{"formula": "Si(100)-(2×1) with 0.5 ML OH and 0.5 ML H, one of each per dimer, every OH on the same side of the dimer row", "case": "reaction O-H* + O-MoO2Cl* → (O)2MoO2* + HCl (later ligand exchange; following O-H* + MoO2Cl2 → O-MoO2Cl* + HCl; the grafted Mo is bonded to one O of the surface), slab model with a 1.18 nm² lateral cell", "xc": "RPBE//r²SCAN+rVV10", "remark": "not checked against measurements", "ΔE_rxn (separated products) [eV]": 0.56, "ΔEr to the adsorbed product state, prior to desorption [eV]": 0.58, "E_des of the gaseous product [eV]": -0.02}